Simulation summary

Q: What does TASK on r2SCAN geometries give for cubic SrTiO3 (Pm-3m) with Mo on 6.25% of the Ti sites (1.0×10²¹ cm⁻³) (periodic array of neutral dopants, at the undoped r2SCAN lattice, site symmetry m-3m, no spin-orbit coupling) (remark: not checked against measurements; another form is close in energy, and other methods may prefer it; its carriers are neither clearly free nor bound)?
A: The theoretical mean energy of the majority-spin Mo d level in the gap above the valence band edge is 2.40 eV, the theoretical lower edge of the majority-spin in-gap Mo d band relative to the VBM is 2.16 eV, the theoretical E_top(Mo d, majority spin, in gap) − E_VBM is 2.59 eV, the occupation of the majority-spin Mo d level in the band gap is 64 % and the Mo-projected weight of the spin-majority Mo d gap state is 56 %.